orthorhombic Pd4 Sb4 Sr3 in Pmmm, No. 47, Sr_Sb^{0} center (3-fold site), 33-atom host supercell by GGA-PBEsol → density of states within about 0.4 eV of the Fermi level 0.356 states/eV per atom